{"formula": "pristine W(110)", "case": "surface W atom (bonded to 10 W, and to N of the adsorbate; 0.1 Å above the adsorbate-free surface's top heavy atom) beside intact adsorbed trimethyl(pyrrolidino)silane, adsorption density 0.88 nm⁻²", "xc": "RPBE ΔSCF on r2SCAN+rVV10 geometries", "remark": "its lab check passed, but had no case like this", "W 4f7/2 BE (vs. E_F, one-point calibration to experiment) [eV]": 31.34, "XPS chemical shift of W 4f7/2 from the substrate component [eV]": -0.05}